DFT results

Formula & Symmetry & Functional & Remark & Result \\
\hline
CaCdAl$_8$O$_{14}$ & C2, #5 & mBEEF & doubtful & hole mass (harmonic mean over directions) 1.704 m_e \\
CsCaAs & P4/nmm & optB88-vdW & doubtful & hole mass (harmonic mean over directions) 1.140 m_e \\
PbZn3Hg2S5Se & Cm & DFT (LDA) & doubtful & hole mass (harmonic mean over directions) 0.575 m_e \\
CuAlI$_4$ & I-4, #82 & N12 & doubtful: it relaxed to a cell whose proportions differ from the given one's by over 8% & hole mass (harmonic mean over directions) 2.033 m_e \\
CsLiSnCl$_6$ & P312, #149 & DFT (r2SCAN) & doubtful & hole mass (harmonic mean over directions) 5.091 m_e \\
TiSi2C3 & Pmm2 & DFT (r2SCAN) & doubtful & hole mass (harmonic mean over directions) 0.985 m_e \\
AgIn2AlF6 & Fm-3m & DFT-PBEsol & doubtful & hole mass (harmonic mean over directions) 5.764 m_e \\
AuHg2AlS4 & I-42m & DFT (r2SCAN) & doubtful: the gap is so narrow that the bands may be inverted & hole mass (harmonic mean over directions) 0.866 m_e \\
ordered Ba$_{0.5}$Sr$_{0.5}$AgP & P-3m1, #164 & DFT (r2SCAN) & - & hole mass (harmonic mean over directions) 0.121 m_e; shear modulus (Hill average) 37.98 GPa; Young's modulus (Hill average) 93.78 GPa; elastic constant C11 131.5 GPa; elastic constant C12 40.72 GPa \\
RbLaF$_4$ & P4/mmm, #123 & hybrid DFT (HSE06) & doubtful & hole mass (harmonic mean over directions) 2.758 m_e \\
SnSiO4 & P2221 & AM05 & - & hole mass (harmonic mean over directions) 2.810 m_e \\
Cs$_2$YLuS$_4$ & P-3m1, #164 & DFT (LDA) & - & hole mass (harmonic mean over directions) 0.643 m_e \\
Cd$_4$SbAsBr$_2$ & I-4, #82 & DFT (r2SCAN) & - & hole mass (harmonic mean over directions) 0.875 m_e \\
Al$_2$SSe$_2$ & Imm2, #44 & PBEsol+D4 & - & hole mass (harmonic mean over directions) 1.112 m_e \\
CrGaNb2O8 & C2/m & PBEsol+U & doubtful & hole mass (harmonic mean over directions) 3.374 m_e \\
B$_3$PAsSb & Cm, #8 & DFT (LDA) & - & hole mass (harmonic mean over directions) 0.255 m_e \\